Computed values

compound, case, theory, remark, result
clean (001) surface of monoclinic HfO2, "ordered monolayer of the phosphonic acid C11H25O4P (R-PO(OH)2 → RPO3H* + H*, R = 11-hydroxyundecyl, H* on a surface anion)", BEEF-vdW on rev-vdW-DF2 geometries, "not checked against measurements; a small difference, which magnifies errors; at one density or more, includes a rearrangement of the surface; at one density or more, protons moved, so the layer isn't quite the equation's product", differential reaction energy per molecule from 2.53 to 3.79 molecules/nm² (negative = favorable) -3.0 eV
amorphous indium gallium zinc oxide with an atomic ratio of In:Ga:Zn = 1:2:1, "O atom (bonded to 3 Ga; 2.96 Å from the defect) at interstitial H (charge -1; as a hydroxyl; nearest metals Ga at 2.4 Å, In at 2.5 Å, Ga at 3.0 Å, In at 3.3 Å and Ga at 3.3 Å)", LAK on r2SCAN geometries, "such values missed their lab check; a learned potential made the glass; metals trap two of the electrons, and in HSE06 such forms are almost never as stable as charge +1; includes a lasting rearrangement of the glass", C_Q (e²qQ/h) of ¹⁷O 5.31 MHz